[r2SCAN] SnZnSi2O6 (C2/c, #15), +1.5% equibiaxial strain in (100): electron effective mass m* = 1.15 m_e
[PBE+D3(BJ)] BiAsN2F2 (C2/c, #15), [001], [010] shear strain component = +3% (remark: doubtful: the k-points may have missed a band edge, or a crossing of bands): electron effective mass m* = 0.80 m_e